Rb2AgRhCl6, (10-10)-cut slab, approximately 12 Å thick, indexed in the unit cell of the ordered structure by mBEEF -> calculated band gap 1.91 eV
L12 TiIr3 (space group Pm-3m) by HISS -> calculated band gap 0.00 eV
RhCo2Ni (space group I4/mmm), (100) surface, 3.6 Å film by DFT (r2SCAN) -> calculated band gap 0.00 eV
Ag2ClBr (space group I-42d), (110) surface, 10.6 Å film by HSEsol -> calculated band gap 2.73 eV
CaPtAs (space group P-6m2), (11-20) surface, 8.4 Å film by SG4 -> calculated band gap 0.00 eV [lab value: bulk CaPtAs (I41md): band gap = 0 eV (a metal, no gap)]
SrCa2Te3(0 1 0) surface (space group Immm, no. 71), 16.1 Å thick by optB88-vdW -> calculated band gap 1.76 eV
CsKPdH2(1 1 0) surface (space group I4mm, no. 107), 6.0 Å thick by hybrid DFT (HSE06) -> calculated band gap 1.99 eV
InAl3AsSb3(0 1 0) surface (space group Cm, no. 8), 8.7 Å thick by HSEsol -> calculated band gap 1.42 eV